Crystal & Symmetry & expt. & Functional & Remark & Heat of formation [eV atom⁻¹] \\
\hline
HfVN2 & I4_1/amd, #141 & - & SOGGA & not the ground state & -1.52 \\
Pb2OFI & Cmme & - & DFT-LDA & doubtful: it includes the strain energy of another functional's geometry & -1.63 \\
Ta2MoAsP2 & Amm2 & - & DFT (PBEsol) & - & -0.78 \\
HgAlTlSnBr4 & Cm & - & r2SCAN meta-GGA & doubtful: it includes the strain energy of another functional's geometry & -0.69 \\
HfO2 & Pca21 & HfO2 (phase not stated): formation enthalpy = -271.1 kcal/mol (298 K) & AM05 & doubtful: it includes the strain energy of another functional's geometry & -3.51 \\
Ti2SSeTe2 & P3m1 & - & rVV10 & - & -0.80 \\
SrCaMgPAs & Cmc2_1, #36 & - & DFT-LDA & - & -1.15 \\
Y4Ga2O & I4/mmm, #139 & - & MACE-MPA-0 (machine-learned potential) & - & -1.23 \\
ScKTe2 & R3m & - & HSE06 hybrid DFT & - & -1.36 \\
CdHg2S3 & Imm2, #44 & - & r2SCAN meta-GGA & - & -0.42 \\
Lu2Sn & P6_3/mmc, #194 & - & SevenNet-0 (machine-learned potential) & - & -0.53 \\
MgZn5O6 & P3m1, #156 & - & r2SCAN meta-GGA & - & -1.84 \\
Ba2BiSbO6 & R-3, #148 & - & r2SCAN+rVV10 & - & -2.32 \\
ordered Ba0.5Sr0.5Mg & P4/mmm, #123 & - & PET-OMAD-S (machine-learned potential) & - & -0.04 \\
Mo2WRh5 & Amm2, #38 & - & r2SCAN-L & - & -0.19 \\
Ag3NbSeTe3 & R3m, #160 & - & r2SCAN meta-GGA & - & -0.36 \\
ZrPdIn & P63/mmc & - & r2SCAN meta-GGA & - & -0.65 \\
ordered Sn0.2Si0.8C & R3m, #160 & - & AM05 & doubtful: it includes the strain energy of another functional's geometry & 0.06 \\
Ti2NiSi2 & P4/mbm, #127 & - & DFT (PBEsol) & - & -0.82 \\
ordered Hf0.5Zr0.5Ni2Cu3 & Immm, #71 & - & PET-OMat-S (machine-learned potential) & - & -0.18 \\
In3AlSbPAs2 & Cm & - & r2SCAN meta-GGA & - & -0.36 \\
Ge2C3 & C2/m & - & vdW-DF-cx & doubtful: it includes the strain energy of another functional's geometry & 0.91 \\
Ga2AlBP4 & R3m, #160 & - & HSE06 hybrid DFT & - & -0.36 \\
ZrTiZn & I4mm, #107 & - & r2SCAN+SOC & - & -0.17 \\
ScCo2B2 & Fddd, #70 & - & WC & doubtful: it includes the strain energy of another functional's geometry & -0.52 \\
V3CN2 & Ima2, #46 & - & SevenNet-0 (machine-learned potential) & - & -0.63 \\
ordered In0.5Ga0.5As0.5P0.5 & R3m, #160 & - & vdW-DF-cx & doubtful: it includes the strain energy of another functional's geometry & -0.09 \\
selenium(IV) oxide & P4_12_12, #92 & SeO2 (P42/mbc): formation enthalpy = -225.4 kJ/mol (298 K) & r2SCAN meta-GGA & - & -0.65 \\
TiCrRu6 & P4/mmm & - & PET-OMat-S (machine-learned potential) & - & -0.04 \\
Sr3Zn3Bi2AsH3 & R3 & - & PET-OMAD-S (machine-learned potential) & - & -0.59 \\
AgNi & Pm-3m & - & DFT (PBEsol) & - & 0.31 \\
K2Na2HgAs2 & R-3m, #166 & - & RPA@r2SCAN & - & -0.48 \\